Computed values

crystal  symmetry  system  theory  remark  ionization potential [eV]
rhombohedral BiIn(BO3)2  R-3, rhombohedral  (10-14)-oriented surface  DFT (r2SCAN)  -  6.57
tetragonal BaNd2PdO5  P4/mbm, tetragonal  (101)-oriented surface  r2SCAN+rVV10  4f levels left out  4.07
cubic Na6Sn2(BO3)4(SO4)  Fd-3, cubic  (100)-oriented surface  DFT (r2SCAN)  -  5.39
Cu9O10  P-1  (1-21) surface  r2SCAN+U+rVV10  -  5.86